Calculated properties

Formula  Space group  Case  Theory  Remark  Result
alpha-quartz silica  -  H_i–P_Si, charge +1, spin 1/2, about C1 symmetry, nucleus: O with 1 P at 1.55 Å and 1 Si at 1.68 Å, 1.55 Å from the atom with the most spin  DD-PBE0 on HSE06 geometries  this charge is never the stable one  isotropic ¹⁷O hyperfine coupling a -26.4 MHz; axial ¹⁷O hyperfine coupling b (A∥ = a + 2b) -20.1 MHz; quadrupole coupling eQVzz/h of ¹⁷O -6.69 MHz; net spin on the atom (in its Voronoi cell) 0.103 electrons
anatase titanium dioxide  -  Al_Ti, charge +1, spin 1, about Cs symmetry, nucleus: O with 1 Al at 1.87 Å and 2 Ti at 1.88 to 2.04 Å, 2.65 Å from the atom with the most spin, mean of 2 alike  HSE06  a lower, rearranged state exists  isotropic ¹⁷O hyperfine coupling a -5.46 MHz; axial ¹⁷O hyperfine coupling b (A∥ = a + 2b) -3.27 MHz; quadrupole coupling eQVzz/h of ¹⁷O -1.58 MHz; field-gradient asymmetry η 0.48; net spin on the atom (in its Voronoi cell) 0.044 electrons; net s spin on the atom (in its PAW sphere) 0.002 electrons
IGZO  P2/m  Zn_Ga, Ga and Zn ordered in rows, charge 0, spin 1/2, about Cs symmetry, nucleus: O with 1 Ga at 1.94 Å and 3 In at 2.21 to 2.25 Å, 2.73 Å from the atom with the most spin  PBEsol on HSE06 geometries  -  isotropic ¹⁷O hyperfine coupling a 1.29 MHz; axial ¹⁷O hyperfine coupling b (A∥ = a + 2b) -2.83 MHz; quadrupole coupling eQVzz/h of ¹⁷O -1.40 MHz; net spin on the atom (in its Voronoi cell) 0.016 electrons
bixbyite In2O3  Ia-3  F on O's site next to Mg on In's site, charge +1, spin 1/2, on the In site with 6 O at a mean 2.18 Å, about C1 symmetry, nucleus: O with 4 In at 2.14 to 2.30 Å, 2.7 Å from the atom with the most spin  DD-PBE0 on HSE06 geometries  -  isotropic ¹⁷O hyperfine coupling a -11.8 MHz; axial ¹⁷O hyperfine coupling b (A∥ = a + 2b) -15.2 MHz; quadrupole coupling eQVzz/h of ¹⁷O -1.36 MHz; net spin on the atom (in its Voronoi cell) 0.085 electrons
HZO  Pc  Cu_Hf, polar orthorhombic phase, Hf and Zr in alternate (001) planes, charge 0, spin 3/2, about C1 symmetry, nucleus: O with 1 Cu at 2.03 Å, 1 Hf at 2.36 Å and 1 Zr at 2.37 Å, 2.03 Å from the atom with the most spin  HSE06  a lower, rearranged state exists  isotropic ¹⁷O hyperfine coupling a -30.7 MHz; axial ¹⁷O hyperfine coupling b (A∥ = a + 2b) -40.4 MHz; quadrupole coupling eQVzz/h of ¹⁷O -13.6 MHz; field-gradient asymmetry η 0.38; net spin on the atom (in its Voronoi cell) 0.963 electrons; net s spin on the atom (in its PAW sphere) 0.018 electrons
monoclinic zirconia  -  Cu_Zr, charge +2, spin 3/2, about C1 symmetry, nucleus: O with 3 Zr at 2.08 to 2.16 Å, 6.09 Å from the atom with the most spin  PBEsol on HSE06 geometries  a lower, rearranged state exists; the ground state is unsure  isotropic ¹⁷O hyperfine coupling a -1.77 MHz; axial ¹⁷O hyperfine coupling b (A∥ = a + 2b) -3.92 MHz; quadrupole coupling eQVzz/h of ¹⁷O -1.44 MHz; net spin on the atom (in its Voronoi cell) 0.077 electrons
sapphire (alumina)  -  Zr_Al, charge -1, spin 1, about C3 symmetry, nucleus: O with 4 Al at 1.84 to 2.00 Å, 3.2 Å from the atom with the most spin, mean of 3 alike  DD-PBE0 on HSE06 geometries  -  isotropic ¹⁷O hyperfine coupling a -5.72 MHz; axial ¹⁷O hyperfine coupling b (A∥ = a + 2b) -0.77 MHz; quadrupole coupling eQVzz/h of ¹⁷O 2.24 MHz; net spin on the atom (in its Voronoi cell) 0.021 electrons
monoclinic hafnium oxide  -  Fe_Hf, charge -1, spin 5/2, about C1 symmetry, nucleus: O with 3 Hf at 2.13 to 2.24 Å and 1 Fe at 2.17 Å, 2.17 Å from the atom with the most spin  PBEsol on HSE06 geometries  -  isotropic ¹⁷O hyperfine coupling a -8.60 MHz; axial ¹⁷O hyperfine coupling b (A∥ = a + 2b) -2.25 MHz; quadrupole coupling eQVzz/h of ¹⁷O -1.16 MHz; net spin on the atom (in its Voronoi cell) 0.092 electrons
hafnium silicate  I41/amd  V_Si, charge -1, spin 1/2, about C1 symmetry, nucleus: O with 1 Si at 1.63 Å and 2 Hf at 2.14 to 2.22 Å, 2.65 Å from the atom with the most spin  DD-PBE0 on HSE06 geometries  -  isotropic ¹⁷O hyperfine coupling a -6.96 MHz; axial ¹⁷O hyperfine coupling b (A∥ = a + 2b) -3.24 MHz; net spin on the atom (in its Voronoi cell) 0.016 electrons
β-gallium oxide  -  V_O–V_Ga, charge 0, spin 1/2, on the Ga site with 4 O at a mean 1.84 Å and the O site with 3 Ga at a mean 1.91 Å, about Cs symmetry, nucleus: O with 4 Ga at 1.89 to 2.14 Å, 2.71 Å from the atom with the most spin, mean of 2 alike  r2SCAN on HSE06 geometries  in a test radical the isotropic part was over 25% off the all-electron value  isotropic ¹⁷O hyperfine coupling a -6.03 MHz; axial ¹⁷O hyperfine coupling b (A∥ = a + 2b) -5.10 MHz
α-quartz germanium dioxide  -  N_O, charge 0, spin 1/2, about C1 symmetry, nucleus: O with 2 Ge at 1.74 to 1.75 Å, 2.98 Å from the atom with the most spin  DD-PBE0 on HSE06 geometries  -  isotropic ¹⁷O hyperfine coupling a -0.78 MHz; axial ¹⁷O hyperfine coupling b (A∥ = a + 2b) -3.04 MHz; quadrupole coupling eQVzz/h of ¹⁷O -7.63 MHz; net spin on the atom (in its Voronoi cell) 0.015 electrons
beta-Si3N4  P63/m  Ge on Si's site next to O on N's site, charge 0, spin 1/2, on the N site with 3 Si at a mean 1.73 Å, about Cs symmetry, nucleus: O with 2 Si at 1.64 Å, part of the defect, 3.21 Å from the atom with the most spin  HSE06  this charge is never the stable one  isotropic ¹⁷O hyperfine coupling a 0.33 MHz; axial ¹⁷O hyperfine coupling b (A∥ = a + 2b) -0.13 MHz; quadrupole coupling eQVzz/h of ¹⁷O -5.66 MHz; field-gradient asymmetry η 0.21; net spin on the atom (in its Voronoi cell) 0.000 electrons
Si2N2O  Cmc21  interstitial H, charge 0, spin 1/2, about Cs symmetry, nucleus: O with 2 Si at 1.62 to 1.63 Å, 2.81 Å from the atom with the most spin  DD-PBE0 on HSE06 geometries  this charge is never the stable one  isotropic ¹⁷O hyperfine coupling a -0.41 MHz; axial ¹⁷O hyperfine coupling b (A∥ = a + 2b) -1.06 MHz; quadrupole coupling eQVzz/h of ¹⁷O -5.44 MHz; net spin on the atom (in its Voronoi cell) 0.005 electrons